Simulation summary

Formula & Symmetry & Theory & Result \\
\hline
AgMn2Si2Te6 & P-31c, #163 & r2SCAN & energy of formation -0.24 eV per atom \\
Na26Li2Mg24RhBi25 & P4, #75 & r²SCAN+rVV10 & shear modulus 13 GPa; Young's modulus 33 GPa \\
Zr2VMnGe2(1 1 0) surface & P-4m2, #115 & r2SCAN & surface energy 1.73 J/m² \\
BaSrGaTaO6 & F-43m, #216 & HSE06 & computed band gap 5.55 eV \\